Calculated properties

Nb<sub>2</sub>Ta<sub>6</sub>Ti in P-3m1, trigonal, (10-10)-oriented surface, 8.0 Å slab | BEEF-vdW | surface energy γ 2.67 J m⁻²
FeCo5Pd in R3m, (11-20) surface, 6.3 Å film | EAM (force field) | surface energy γ 2.03 J m⁻²